At the HSE06 level, Gd₃S₂F₄ (I4/mmm) (+3% axial strain along [001] at fixed cross-section) shows an average DOS within approximately ±0.2 eV of the Fermi level of 0.155 states/eV per atom, a spin polarization around the Fermi energy of 52.65 %, a highest spin magnetic moment among all atomic sites of 7.037 μB, a strain energy of 6.029 meV/atom and a uniaxial stress σ (positive in tension) of 3.607 GPa.